Formula & Symmetry & Theory & low-frequency dielectric constant \\
\hline
Y2O2Te & I4/mmm & r²SCANh & 22 \\
La₂BeO₄ & P2₁/c, #14 & r2SCAN & 29 \\
Li₂CN₂ & I4/mmm, #139 & r2SCAN & 5 \\
NaLuF₄ & P4/nbm, #125 & r2SCAN & 9 \\
Ga₂Al₂SnO₈ & C2/m, #12 & r2SCAN & 9 \\
LiO₂ & Cccm, #66 & r²SCAN, with HSE06's ε∞ & 6 \\